Calculated properties

Within RPBE on r²SCAN geometries, substitutional magnesium on an molybdenum site in a-MoN (avg. over sites) (remark: not checked against measurements; a learned potential made the glass; other atoms move most in some hops; sites were chosen for an easy hop of the host's atom) is found to have a barrier to hop into a neighbouring Mo vacancy of 0.40 eV.
an ordinary Al–O bond near the interface between the Al2O3 film and the As-terminated In0.5Ga0.5As(001) surface (1.0 Å into the amorphous Al2O3 from interface 1, the upper As-terminated (001) face of In0.5Ga0.5As against Al2O3, total charge 0, reaction: Al-O + NH3 → Al-NH2 + H-O) was studied in HSE06 + transition-state theory with a kT/h prefactor (remark: one path at one site in one model; the bonds that change differ from those named; an end point may not be fully relaxed; not checked against measurements), where its log10 of the zero-point-corrected forward rate per second (at 125 °C) equals -21.3 and its log10 of the zero-point-corrected forward rate per second (at 400 °C) equals -7.1.
Substitutional Pt (PtC) in C (No. 227) (total magnetic moment 3 μB for q = -1 and 2 μB for q = -2) was studied in DD-r²SCAN, where its mass-weighted displacement ΔQ between the charge states (-1/-2) equals 1.46 amu^½ Å and its largest displacement of an atom between the charge states (-1/-2) equals 0.10 Å.
gaseous Co(CF3)(CO)4 (name: tetracarbonyl(trifluoromethyl)cobalt) was studied in binary-encounter-Bethe (BEB) theory on Hartree-Fock orbitals with an ωB97M-V threshold (remark: not checked against measurements; its ionization threshold is unsure), where its total electron-impact ionization cross section at 10 eV equals 0.132 Å², its total electron-impact ionization cross section at 12 eV equals 0.374 Å², its total electron-impact ionization cross section at 15 eV equals 0.847 Å², its total electron-impact ionization cross section at 20 eV equals 2.29 Å², its total electron-impact ionization cross section at 30 eV equals 7.30 Å² and its total electron-impact ionization cross section at 50 eV equals 13.1 Å².
Within PBE0-D3(BJ)//ωB97X-D3(BJ), the gas-phase dissociation VH(OEt)3 → VH(OEt)2 + OEt (remark: not checked against measurements; a structure keeps a stray imaginary mode) is found to have a bond dissociation energy at 0 K of 3.17 eV.
Ta substituting for Si at the C-core vacancy-type Frank partial dislocation in SiC (No. 186) (polytype 4H, Burgers vector b = 1/4[0001], line sense ⟨11-20⟩, fault lying in (0001), best core structure located, defects 12.3 Å apart along the core) was studied in HSE06 on r²SCAN geometries (remark: not checked against measurements), where its most stable charge state (at the core, Fermi level at mid-gap) equals 1 e, its most stable charge state (in the bulk, Fermi level at mid-gap) equals 1 e, its transition level above the bulk valence band (+1/0, at the core) equals 1.85 eV, its transition level above the bulk valence band (0/-1, at the core) equals 2.18 eV, its transition level above the bulk valence band (+1/0, in the bulk) equals 2.51 eV and its transition level above the bulk valence band (0/-1, in the bulk) equals 3.13 eV.
rocksalt-structured AlN with 8.33% of its cation sites taken by In and 8.33% by Gd (zero stress, one Al40In4Gd4N48 special quasirandom structure (SQS)) was studied in DFT (r2SCAN) (remark: not checked against measurements), where its lattice constant a equals 4.215 Å.
Within rev-vdW-DF2, the band of the bend of SnH bonded to three Si (2 modes per cell) at the reacting site before the step H* + H* → H2(g) (at neighbouring atoms of two dimers in one row (Si-H and Sn-H)) on Si(001)-2x1 with a chemisorbed H layer (A_cell = 2.4 nm²) (remark: not checked against measurements) is found to have an infrared intensity (per cell, field normal to the surface) of 0.6 km/mol.
An ordered alloy with Si on 1 of 8 N sites in TiN (Fm-3m) (neutral Ti8N7Si cell of symmetry Fm-3m, in tension along [100], other stresses relaxed) was studied in DFT (r2SCAN), where its strain energy (at 1% tensile strain) equals 1.5 meV/atom, its strain energy (at 2.5% tensile strain) equals 8.8 meV/atom, its strain energy (at 5% tensile strain) equals 31.8 meV/atom, its strain energy (at 7.5% tensile strain) equals 64.9 meV/atom, its strain energy (at 10% tensile strain) equals 104.8 meV/atom and its strain energy (at 12.5% tensile strain) equals 148.4 meV/atom.
Within ωB97M-V/C-PCM//B3LYP-D4, the aqueous oxidation of the Si-Si bond of SiH(SiH3)(OH)-SiH3 (a cluster model of silicon) by ClO⁻ (3 further explicit waters, etchant at 1 mol/L, a second alternative to the lowest path found, multistep oxidation) (remark: this method missed its lab check; only the oxidant's O transfer was searched, and its Cl transfer may be much faster) is found to have a Gibbs energy barrier at 25 °C (largest rise from the reactants or any minimum reached first) of 43.6 kJ/mol.
The N–Ga complex (NO–GaAl) in α-Al2O3 (lowest-energy configuration for each charge state) was studied in DFT (r2SCAN) (remark: not checked against measurements), where its lowest principal value of the elastic dipole (positive if it expands the crystal) (charge -1, Fermi level at the valence band top) equals 3.0 eV, its middle principal value of the elastic dipole (positive if it expands the crystal) (charge -1, Fermi level at the valence band top) equals 12.3 eV and its highest principal value of the elastic dipole (positive if it expands the crystal) (charge -1, Fermi level at the valence band top) equals 13.9 eV.
the reaction Ru(chd)(CO)* → Ru(chd)* + CO* on Ru/Si-terminated CsCl-type RuSi(110) precovered with 14.4 Si per nm² (0.97 nm² cell, chd: 1,3-cyclohexadiene) was studied in RPBE//rev-vdW-DF2 (remark: the surface itself rearranges; an adsorbed state may be short-lived; the saddle has no imaginary mode on a rigid slab), where its reverse activation barrier from the separately adsorbed products equals 0.86 eV.
The vacancy–Hf complex (VN–HfAl) in wurtzite AlN (No. 186) (charge +1, spin 1/2, about Cs symmetry, nucleus: Al with 3 N at 1.86 to 1.89 Å, 2.98 Å from the atom with the most spin) was studied in PBEsol on HSE06 geometries (remark: the isotropic part lacks core polarization), where its isotropic ²⁷Al hyperfine coupling a equals -16.6 MHz and its axial ²⁷Al hyperfine coupling b (A∥ = a + 2b) equals -1.46 MHz.
Within rev-vdW-DF2, BH2 adsorbed on the Mo(321) surface precovered with 6.3 × 10^14 I atoms/cm² (lateral cell area: 1.11 nm²) is found to have a shortest bond from adsorbate B to surface Mo of 2.24 Å, a shortest bond from adsorbate H to surface Mo of 1.91 Å and a longest B-H bond length within the adsorbate of 1.30 Å.
an extra Co atom in amorphous Y2Si2O7 (charge 0, mean over cells' lowest sites) was studied in PBEsol on r²SCAN geometries (remark: not checked against measurements; a learned potential made the glass; the glass settled further in some cells), where its solution energy (against bulk Co) equals 2.86 eV and its solution energy (against a free Co atom) equals -2.96 eV.
I trapped at a vacancy of Ti in TiC (Fm-3m) (I next to 6 C) was studied in DFT (r2SCAN) (remark: not checked against measurements; the small cell strains the interstitial, raising its energy; the lone vacancy reconstructs, with host C displaced off the lattice sites), where its binding energy of interstitial I to the vacancy (positive if they attract, without zero-point energy) equals 5.93 eV and its binding energy of interstitial I to the vacancy (positive if they attract, with zero-point energy) equals 5.95 eV.